Calculated properties

compound; system; theory; remark; potential energy with respect to the substrate at rest and the projectile at infinite separation [eV]
bare Pt(111); one impact of a neutral 6.8 eV Xe atom, incident at 45° from the normal, on a line that passes 1.59 Å from Pt at the top and 1.69 Å from Pt at the top, slab at 0 K, at the moment of the greatest force on the projectile; r²SCAN; "not checked against measurements; one trajectory, not a mean"; 2.43